First-principles data

GeBiSbS₄, two-dimensional (2D) nanosheet / r2SCAN / mean distance to the nearest neighbour: 2.667 Å / height between the outermost atoms: 9.690 Å / lattice constant a: 3.920 Å / lattice constant b: 6.808 Å / mean distance from the S site to its first shell of neighbours: 2.787 Å
Pu₂O₂Se in P3̄m1 / MACE-MPA-0 (machine-learned potential) / volume: 18 Å³/atom
Au₃AgIn₅ in I4̄m2 / PET-OMat-S (machine-learned potential) / bulk modulus: 54 GPa
In₇P₅As₂ in I4̄m2, under biaxial strain of +3% in the (100) plane / HSE06 / calculated band gap: 0.6 eV